DFT results

The initial uptake of MoCl5 after the inhibitor 1,3-dimethylimidazol-2-ylidene (100 Pa; a layer with a one-molecule gap in each cell wherever it stays) on W(110) (bare) against a-Si₃N₄ terminated by NH₂ at 4.3 per nm² and NH at 4.3 per nm² (P_prec = 10 Pa) was studied in transition-state theory on rev-vdW-DF2//r2SCAN+rVV10 (no better than guessing on published processes) (remark: this method missed its lab check on sticking probabilities; first steps on ideal surfaces, not a film's selectivity; one patch of a glass that a learned potential made; the limits are for a further step that takes 1 s or no time; the slab has a lower form; this approach missed its lab check on selectivity; uptake on Si3N4 may be too high; uptake on W(110) may be too high), where its lower bound on log10(r_uptake on W(110) / r_uptake on Si₃N₄) at 550 °C equals 0.4 and its orders of magnitude by which uptake on W(110) is faster than on Si₃N₄ at 550 °C, upper limit equals 1.4.